Q: What does PBEsol give for the (10-10) surface plane of ZrIrAs (P-62m) (slab thickness = 5.7 Å) (remark: doubtful: the cells may differ in a second way, such as a distortion that only some of them made, so their differences needn't come from the stated change)?
A: The work function is 3.78 eV.